Within r2SCAN+rVV10, the (110) surface of Cu2BeGeTe4 (space group I-4) is found to have a work function of 5.2 eV.
In<sub>2</sub>Sr<sub>6</sub>N(331) surface (space group Fm-3m) was studied in DFT-r2SCAN, where its work function equals 2.9 eV.
The (210) surface of Pr2CdSi2 (space group P4/mbm) was studied in DFT-r2SCAN, where its work function equals 3.9 eV.
Pd<sub>8</sub>Fe(301) surface (space group I4/mmm) was studied in DFT-r2SCAN, where its work function equals 5.0 eV.
The (001) surface of Ho2RhGe2 (space group C2/m) was studied in DFT-r2SCAN, where its work function equals 3.6 eV.
Ru<sub>2</sub>B<sub>3</sub>(10-12) surface (space group P6<sub>3</sub>/mmc) was studied in DFT-r2SCAN, where its work function equals 4.9 eV.
Sc<sub>6</sub>Te<sub>2</sub>Se(100) surface (space group C2/m) was studied in DFT-r2SCAN, where its work function equals 3.7 eV.
Ti<sub>2</sub>AlO<sub>5</sub>(100) surface (space group Cmcm) was studied in DFT-r2SCAN, where its work function equals 3.2 eV.